Computed values

r2SCAN gives YbAu3 [Pmmn] a magnitude of ms(Yb) with SOC of 0.15 Bohr magnetons. r²SCAN+rVV10 gives triclinic Br8NOs2 [P-1] a first-neighbor distance r(Os–N) of 1.75 Å and a first-neighbor distance r(Os–Br) of 2.43 Å.